Calculated properties

According to DFT-r2SCAN, Ir₂Zr₂Ca in No. 139 (ε_biax = +1.5% in the (001) plane) has a lowest q = 0 optical phonon frequency ν_opt (minus sign if imaginary) of 97.70 1/cm.

At the DFT-HSE06 level, SiGe13 in I-4m2 (remark: doubtful: it includes the strain energy of another functional's geometry) shows a formation energy of 0.01 eV/atom.